Computed values

Calculations on a (110)-oriented surface of Ca3Pd2Ag [P4/mmm] (10.0 Å thick film) with r2SCAN yield a density of states within about 0.2 eV of the Fermi level of 0.295 states/eV per atom. With HSE06, we obtain for In3Ga2Te3Se2 [I4/mmm] a density of states within about 0.2 eV of the Fermi level of 0.362 states/eV per atom. Calculations on a (100)-oriented surface of Nb6VPd [I4/mmm] (11.4 Å thick film) with PBEsol yield a density of states within about 0.2 eV of the Fermi level of 1.101 states/eV per atom. With HSE06, we obtain for a (101)-oriented surface of Sc3Rh2Al [P4/mmm] (12.3 Å thick film) (remark: doubtful) a density of states within about 0.2 eV of the Fermi level of 0.451 states/eV per atom. Calculations on PtNiGe2 [P2_1/m] with PBEsol yield a density of states within about 0.2 eV of the Fermi level of 0.365 states/eV per atom. Calculations on a (10-10)-oriented surface of TaWGe [P-62m] (6.1 Å thick film) with optB88-vdW yield a density of states within about 0.2 eV of the Fermi level of 0.677 states/eV per atom. Calculations on the (10-10) surface of RhAl6Ge2 [P-62m] (17.5 Å film) with HSE06 yield a density of states within about 0.2 eV of the Fermi level of 0.187 states/eV per atom. Calculations on a (11-20)-oriented surface of NiCuAl2 [R3m] (4.1 Å thick film) with PBEsol yield a density of states within about 0.2 eV of the Fermi level of 0.704 states/eV per atom. With PBEsol, we obtain for a (101)-oriented surface of Nb4Sn3 [I4/mmm] (7.0 Å thick film) a density of states within about 0.2 eV of the Fermi level of 0.725 states/eV per atom. With r2SCAN, we obtain for a (111)-oriented surface of L12 USn3 (5.2 Å thick film) (remark: not the ground state; doubtful) a density of states within about 0.2 eV of the Fermi level of 0.564 states/eV per atom and a largest spin moment on one atom of 2.662 μB. Calculations on a (0001)-oriented surface of Cu3In2 [P-3m1] (21.5 Å thick film) with LDA (remark: doubtful) yield a density of states within about 0.2 eV of the Fermi level of 0.325 states/eV per atom. Calculations on a (001)-oriented surface of Hf2Au8Zn [Immm] (12.7 Å thick film) with r2SCAN (remark: doubtful) yield a density of states within about 0.2 eV of the Fermi level of 0.374 states/eV per atom. Calculations on a (11-20)-oriented surface of BaSrPt [P3m1] (4.4 Å thick film) with PBEsol (remark: doubtful: this method may have relaxed the cell to another structure than the given one) yield a density of states within about 0.2 eV of the Fermi level of 0.689 states/eV per atom. Calculations on Fe2PtPd [P4/mmm] with PBEsol+SOC yield a density of states within about 0.2 eV of the Fermi level of 0.645 states/eV per atom, a largest spin moment on one atom of 2.886 μB and a largest orbital moment on one atom, in size of 0.066 μB. With r2SCAN-L, we obtain for the (10-10) surface of Ca2Cu4SiGe [P-3m1] (10.6 Å film) (remark: doubtful) a density of states within about 0.2 eV of the Fermi level of 0.436 states/eV per atom. With HISS+SOC, we obtain for Ba3CaMg2 [P4/mmm] a density of states within about 0.2 eV of the Fermi level of 0.895 states/eV per atom. With rVV10, we obtain for a sheet of ZrTi3Se8 [R-3m] (1 layer) a density of states within about 0.2 eV of the Fermi level of 0.188 states/eV per atom. Calculations on La3RhAl3Sn2 [P-62m] with HSE06 yield a density of states within about 0.2 eV of the Fermi level of 0.240 states/eV per atom. With HSE06, we obtain for ScHfN2 [P4/mmm] a density of states within about 0.2 eV of the Fermi level of 0.178 states/eV per atom and a mean Fermi velocity of 10.76 10⁵ m/s. Calculations on RuPtAl4 [R-3m] with r2SCAN-L yield a density of states within about 0.2 eV of the Fermi level of 0.475 states/eV per atom. Calculations on the (101) surface of Au2In [I4/mcm] (6.8 Å film) with HSE06 yield a density of states within about 0.2 eV of the Fermi level of 0.247 states/eV per atom. Calculations on a (100) slab of AuIn3 (thickness ~10 Å, Ag replacing the outermost In atoms) with PBEsol (remark: doubtful: the cells may differ in a second way, such as a distortion that only some of them made, so their differences needn't come from the stated change) yield a density of states within about 0.2 eV of the Fermi level of 0.508 states/eV per atom. Calculations on the (100) surface of CaPd2Sn [Pna21] (7.5 Å film) with LDA yield a density of states within about 0.2 eV of the Fermi level of 0.532 states/eV per atom. Calculations on a (010)-oriented surface of TiCoNi4Al4 [Cm] (8.1 Å thick film) with r2SCAN yield a density of states within about 0.2 eV of the Fermi level of 0.589 states/eV per atom. Calculations on a (100) film of SrAg2GaS4 (about 10 Å thick (on the ordered crystal's own axes), with Se for the outermost S) with r2SCAN yield a density of states within about 0.2 eV of the Fermi level of 0.446 states/eV per atom. With r2SCAN+SOC, we obtain for a (001)-oriented surface of FeB-type ZrGe (10.7 Å thick film) a density of states within about 0.2 eV of the Fermi level of 0.449 states/eV per atom. Calculations on a (11-20)-oriented surface of Ti4Ru [R-3m] (4.4 Å thick film) with vdW-DF yield a density of states within about 0.2 eV of the Fermi level of 1.642 states/eV per atom. Calculations on Hf5In [P-62m] with HSE06 yield a density of states within about 0.2 eV of the Fermi level of 0.506 states/eV per atom. With PBEsol, we obtain for a (100)-oriented surface of Ta5Au [Cmmm] (5.1 Å thick film) a density of states within about 0.2 eV of the Fermi level of 1.096 states/eV per atom. With HSE06, we obtain for a (101) slab of Pd2AgCu3 (t_film ≈ 8 Å, surface ∥ parent {310}_cubic, outermost Cu → Ni) a density of states within about 0.2 eV of the Fermi level of 0.206 states/eV per atom, a spin polarisation near the Fermi level of -1.13 % and a largest spin moment on one atom of 1.019 μB. Calculations on the (11-20) surface of RhAl3 [P63/mmc] (10.6 Å film) with optB86b-vdW yield a density of states within about 0.2 eV of the Fermi level of 0.299 states/eV per atom. Calculations on a (110)-oriented surface of Ca3Mg4La [P4/mmm] (8.3 Å thick film) with PBEsol (remark: doubtful) yield a density of states within about 0.2 eV of the Fermi level of 1.180 states/eV per atom.